## 4H-SiC (space group P63mc), Ni on Si's site, 4H polytype, charge +1, spin 1/2, on the hexagonal site of Si, about Cs symmetry, nucleus: Si with 4 C at 1.87 to 1.90 Å, 3.13 Å from the atom with the most spin
DD-PBE0 on HSE06 geometries results
Voronoi spin population of the atom: 0.012 electrons

## amorphous SiO₂ surface with an OH density of 4.1 nm⁻², reaction O-H* + WCl5 → O-WCl4* + HCl at a full inhibitor layer of (dimethylamino)trimethylsilane (bound by SiMe3(NMe2) + H* → SiC3H9* + C2H7N; 2.8 per nm²), less one molecule per cell,, 1.45 nm² surface unit cell, gas-phase pressure of 10 Pa
transition-state theory on optB88-vdW//r²SCAN+rVV10 results
remark: not checked against measurements; one patch of a glass that a learned potential made; the slab has a lower form; with estimated vibrations
Ea for desorption of the gaseous product (Arrhenius, 400 °C): 0.49 eV
log10 of the desorption rate constant of the gaseous product in s⁻¹ at 400 °C: 11.9

## adsorbate-free Pt(111), one impact of a neutral 14.3 eV Xe atom, incidence angle 45° from the surface normal, impact parameters 0.97 and 1.34 Å to two top-layer Pt atoms, slab at 0 K, depth measured from the topmost host atom, positive inward
r²SCAN molecular dynamics results
remark: one trajectory, not a mean
potential energy change at 316.6 fs: 3.30 eV

## W
RPBE results
remark: not checked against measurements
squared Drude plasma energy: 53.0 eV²

## breakup of the free TaCl₄(NH₂)⁻ ion into separated TaCl₄ and NH₂⁻ fragments
ωB97M-V//ωB97X-D3(BJ) results
remark: not checked against measurements
0 K dissociation energy: 5.22 eV

## amorphous Al₂O₃ surface with an OH density of 7.2 nm⁻², reaction [C5HF6O2]* + MoCl5 → Cl* + [C5HF6O2]MoCl4 at a full inhibitor layer of hexafluoroacetylacetone (enol) (bound by Hhfac + OH* → C5HO2F6* + H2O; 2.7 per nm²), less one molecule per cell,, supercell area of 1.11 nm²
rev-vdW-DF2//r²SCAN+rVV10 results
remark: not checked against measurements; from a constrained structure, not a true saddle; one patch of a glass that a learned potential made; the slab has a lower form; the true top may be higher
transition-state energy relative to the separated reactants: 0.68 eV
activation barrier relative to the adsorbed state: 1.25 eV

## beta-Si₃N₄, antisite Si on the N sublattice adjacent to a N monovacancy, charge +1, C1 symmetry, atom: the defect's Si, with 1 N and 3 Si as neighbours
r²SCAN results
Einstein wavenumber ν̃_E in the stiffest direction with the remaining atoms held fixed: 532 cm-1
second-highest vibrational wavenumber from the single-atom partial Hessian (all other atoms frozen): 520 cm-1
Einstein-oscillator wavenumber ν̃_E for one atom vibrating along its axis of smallest force constant in an otherwise rigid lattice: 350 cm-1

## the aqueous conversion of [In(H2P2O7)(H2O)5]⁺ (octahedral, singlet, ligand bound by 1 phosphoryl O, protonated at phosphoryl O ×2) to [In(H2P2O7)(H2O)4]⁺ (octahedral, singlet, ligand bound by 2 phosphoryl O, protonated at phosphoryl O ×2), balanced by liquid water; ligand, in any protonation state: pyrophosphate
ωB97M-V/SMD//B3LYP-D4 with 12 explicit outer waters and a learned potential's vibrations results
remark: not checked against measurements; unsure by about 10 kJ/mol
standard ΔG at 25 °C: 6.0 kJ/mol

## stack of α-In2Se3-type In2S3 (fourfold side up), α-In2Se3-type In2S3 (fourfold side down) and α-In2Se3-type In2S3 (fourfold side down) (bottom to top) in AcBbA BcCaB CaAbC stacking, site letters run upward through the stack, cations lowercase and anions uppercase
rev-vdW-DF2 results
remark: not checked against measurements; rough, as the gap is nearly or fully closed
VBM relative to the vacuum level above: -7.190 eV
CBM energy referenced to the top-surface vacuum level: -7.237 eV

## isolated neutral B–Ne atom pair, lowest electronic state found, relative to the separated-atom limit
scalar-relativistic ωB97M-V results
remark: not checked against measurements
interaction potential at an internuclear distance of 0.05 Å: 10372.0 eV
interaction potential at an internuclear distance of 0.07 Å: 6650.6 eV
interaction potential at an internuclear distance of 0.1 Å: 3994.3 eV
interaction potential at an internuclear distance of 0.125 Å: 2816.6 eV
interaction potential at an internuclear distance of 0.15 Å: 2071.1 eV
interaction potential at an internuclear distance of 0.2 Å: 1224.1 eV

## the intermediate in the aqueous cleavage of the Al-O bond of AlF2(H2O)-OAl(OH)2(H2O) (a cluster model of Al2O3) by F⁻, 3 further explicit waters, etchant at 1 mol/L, a path on which the metal first binds the new group; at this point: with the bond whole and a new group other than water on the metal
ωB97M-V/SMD//B3LYP-D4 results
Wiberg bond index (WBI) for the Al-O bond to the departing group: 0.34
partial charge on the central Al from IAO population analysis: 1.51 e
q_IAO(leaving O): -0.89 e

## gas-phase ligand-exchange intermediate (reactants AlF₃ + BCl₃, products AlClF₂ + BCl₂F), in the singlet state, with the new bonds and those yet to be cleaved
r²SCAN-D4//ωB97X-D3(BJ) results
remark: not checked against measurements
298 K enthalpy referenced to the isolated reactants: -73.2 kJ/mol

## H-Si(110) surface with each top Si atom singly terminated, etch step (*Si)(*SiH)2SiF + HF(g) → (*Si)(*SiH)SiF2 + *SiH2 (HF breaking the Si-Si chain bond), in-plane cell area of 1.25 nm²
transition-state theory on RPBE//r²SCAN+rVV10 results
remark: r2SCAN+rVV10 missed its lab check on barriers
log10 of the forward rate per vacant site (s⁻¹) from the gas at a reactant partial pressure of 1 Torr and 25 °C: -26.8
log10 of the forward rate per vacant site (s⁻¹) from the gas at a reactant partial pressure of 1 Torr and 250 °C: -14.0
log10 of the forward rate per vacant site (s⁻¹) from the gas at a reactant partial pressure of 1 Torr and 600 °C: -7.1

## Ru(0001) (clean surface), reaction [C2H5O]* + Ru(tmm)(CO)3 → [C2H5O]Ru(tmm)(CO)2* + CO (Ru(tmm)(CO)3 = tricarbonyl(trimethylenemethane)ruthenium) at a full inhibitor layer of ethanol (bound by EtOH → C2H5O* + ½ H2; 5.7 per nm²), less one molecule per cell,, supercell area of 1.57 nm²
rev-vdW-DF2//r²SCAN+rVV10 results
remark: not checked against measurements
reaction energy from the separated reactants to the adsorbed products: -0.66 eV
reaction energy to the fully separated products, referenced to the separated reactants: -0.28 eV

## a-InGaZnO₄ (cooling rate 3 K/ps), In atom (bonded to 6 O; 3.93 Å from the defect) at interstitial H (charge +1; as a hydroxyl; nearest metals Ga at 2.3 Å, Ga at 2.4 Å, In at 2.6 Å, Ga at 3.0 Å and Ga at 3.0 Å)
LAK on r²SCAN geometries results
remark: such values missed their lab check, which had only other elements; a learned potential made the glass
indium-115 quadrupolar coupling C_Q: -250 MHz

## orthorhombic NiSi (space group Pnma), substitutional Cr on the Si site
r²SCAN results
point-defect relaxation volume from a 192-site supercell calculation: 2.7 Å^3
minimum interatomic distance between the defect atom and Ni: 2.41 angstrom
off-center displacement of the Cr defect atom: 0.27 angstrom
net atomic charge of the Cr defect atom from Bader analysis: 0.84 e
m_loc(Cr defect), sign relative to the total moment of the cell: 3.34 μ_B

## the reaction CH3NCH2* → CH3NCH* + H* on Ir(111)
optB88-vdW//rev-vdW-DF2 results
remark: not checked against measurements
reaction energy E_rxn, non-interacting separate adsorbates: -0.27 eV

## reactant complex of the gas-phase reaction Al(CH3CH(CH3)O)(CH3)2 + Si(OH)(NH2)3 → Al(OSi(NH2)3)(CH3)2 + CH3CH(CH3)OH, singlet; second reactant: a molecular model of a silanol on nitride; surface modeled: silicon nitride
ωB97X-D3(BJ) results
H-O bond distance (bond that forms during the reaction): 1.68 angstrom
MBO(H–O) for the bond formed during the reaction: 0.10

## pristine RuAl(110), surface Ru atom (bonded to 6 Al and 4 Ru, and to N of the adsorbate; 0.1 Å above the adsorbate-free surface's top heavy atom) beside intact adsorbed NH3, at a coverage of 1.00/nm²
RPBE ΔSCF on r²SCAN+rVV10 geometries results
remark: its lab check passed, but had no case like this; its calibration, in a metal, may not carry over
Ru 3d5/2 binding energy (referenced to the Fermi level, calibrated to one measured line): 278.90 eV

## gas-phase reaction Ru(PhEt)(dmbd) → Ru(PhEt) + dmbd, PhEt: ethylbenzene, dmbd: 2,3-dimethylbutadiene
a collision-limit estimate on ωB97M(2)//PBE0-D3(BJ) results
remark: not checked against measurements; far from the other functionals
log10 k∞ (s⁻¹), upper bound, 200 °C: -23.9
log10 k∞ (s⁻¹), upper bound, 300 °C: -16.1
log10 k∞ (s⁻¹), upper bound, 400 °C: -10.6

## Al(Me-amd)I2 adsorbed on Al/Sc-terminated Al3Sc(111), Me-amd: N,N'-dimethylacetamidinate
detailed balance with unit sticking on rev-vdW-DF2 results
remark: this method missed its lab check on binding energies; an adsorbate has partly split; some starts fell apart, so it may be short-lived
log10(k_des/s⁻¹) at 200 °C: -1.9
log10(k_des/s⁻¹) at 300 °C: 1.8
log10(k_des/s⁻¹) at 400 °C: 4.4

## gaseous CuH, name: copper monohydride
ωB97M-V without VV10//ωB97X-D3(BJ) results
dipole moment: 2.87 D

## cubic TiC (space group Fm3̄m), H at a vacancy trap on the C sublattice, H coordinated by 6 Ti
PBEsol on rescaled r²SCAN geometries results
remark: not checked against measurements
binding energy Eb between the vacancy and the H interstitial (zero-point vibrations omitted, positive if binding is favourable): 1.88 eV
Eb(H–vacancy) for interstitial H (positive = bound, incl. r²SCAN ZPE): 2.04 eV

## the reaction Al(C2H5)3Cl* → Al(C2H5)2Cl* + C2H5* on Al-terminated γ-TiAl(110)
harmonic transition-state theory on rev-vdW-DF2 results
remark: this method missed its lab check on barriers; only an estimate, as no saddle converged
log10 k_fwd (s⁻¹) at 200 °C: 8.6
log10 k_fwd (s⁻¹) at 300 °C: 9.4
log10 k_fwd (s⁻¹) at 400 °C: 10.0
log10 of the site-normalized backward rate constant in s⁻¹ at unit coverages, 300 °C: 5.7

## hexagonal Os (space group P6₃/mmc), freestanding [101̄0]-oriented nanowire, 1.16 nm in diameter,, 36 atoms/cell
r²SCAN results
remark: magnetic here, unlike the bulk, perhaps spuriously; functionals differ widely on its moments
density of states at the Fermi level: 0.712 states/(eV atom)

## a-Ga-Zn-O (cation ratio Ga:Zn = 5:1), Ga atom (neighbours O at 1.82, 1.89, 1.91 and 1.92 Å; nearest metal Ga at 3.11 Å; 1.91 Å from the defect) at an O vacancy (charge +2; the missing O was bonded to 4 Ga; nearest metals Ga at 1.9 Å, Ga at 2.1 Å, Ga at 2.2 Å, Ga at 2.4 Å and Ga at 3.6 Å)
HSE06 on r²SCAN geometries results
remark: such values missed their lab check; a learned potential made the glass
gallium-71 quadrupolar coupling C_Q: -21.5 MHz
quadrupole asymmetry parameter η: 0.31

## GaP, substitutional As on the Ga site, neutral charge state, defect density 1×10²⁰ cm⁻³
PBEsol (partly with r²SCAN force constants) + T-matrix and Boltzmann transport results
remark: the same calculation in r2SCAN missed its lab check; from a small supercell, whose images affect the defect strongly; the force constants are rough
mean phonon-defect scattering rate τ⁻¹ at a frequency of 0.5 THz: 0.22 ns⁻¹
mean phonon-defect scattering rate τ⁻¹ at a frequency of 1 THz: 5.1 ns⁻¹
mean phonon-defect scattering rate τ⁻¹ at a frequency of 1.5 THz: 68 ns⁻¹
mean phonon-defect scattering rate τ⁻¹ at a frequency of 2 THz: 240 ns⁻¹
mean phonon-defect scattering rate τ⁻¹ at a frequency of 3 THz: 50 ns⁻¹

## lone Bi atom on a substrate-free pristine 1T-HfSe₂ single layer
HSE06+rVV10 on r²SCAN+rVV10 geometries results
remark: not checked against measurements; may not be converged; assumes that the spin changes freely
out-of-plane migration barrier through the layer from the landing site: 3.07 eV

## P21/c monoclinic phase of HfO₂ with In dopants at 6.25% of cation sites and charge-neutralizing O vacancies at 1.56% of sites, film constrained in plane to the (111) net of the polar phase, biaxially strained by -2%, own lowest-energy orientation, alloy modeled by one Hf₃₀In₂O₆₃ SQS
r²SCAN+rVV10 results
remark: not checked against measurements; the monoclinic phase is strongly distorted
mean static k value at fixed strain: 20.5
low-frequency clamped dielectric constant normal to the film, long axis at about 55° and twofold axis at about 55° to the normal, normal within its acute angle: 19.9
mean optical dielectric constant: 4.54
lowest principal static κ at fixed strain: 14.7
intermediate principal clamped static permittivity ε^S: 20.0
largest principal static dielectric constant at fixed strain: 26.7

## the reaction Mo(PhEt)2* → Mo(cyclo[C(CHCH3)CHCHCHCHCH])(PhEt)* + H* on Mo(110) precovered with 4.6 CN per nm², 1.75 nm² cell, PhEt: ethylbenzene
optB88-vdW//rev-vdW-DF2 results
remark: the same calculation in rev-vdW-DF2 missed its lab check on clean surfaces' barriers; it binds differently on the clean surface; the clean surface's cell may differ in width
transition-state destabilisation relative to the clean surface, both energies referenced to the gas (positive = less stable): 0.55 eV

## gaseous Ru(acac)2(CO)2, name: bis(acetylacetonato)dicarbonylruthenium
ωB97X-D3(BJ) results
O-Ru-O bond angle (min.): 84 degrees
widest angle at ruthenium between two Ru–O bonds: 175 degrees

## a-In-Ga-O (cation ratio In:Ga = 1:1), O atom (bonded to 1 In and 2 Ga; 3.12 Å from the defect) at an O vacancy holding one H (charge -1; as H on metal; the missing O was bonded to 3 In and 1 Ga; nearest metals In at 2.0 Å, Ga at 2.1 Å, In at 2.2 Å, In at 2.4 Å and Ga at 3.2 Å)
HSE06 on r²SCAN geometries results
remark: such values missed their lab check; a learned potential made the glass; it may ionize in a larger cell; metals trap two of the electrons, and in HSE06 such forms are almost never as stable as charge +1
nuclear quadrupole coupling constant C_Q of ¹⁷O: 5.36 MHz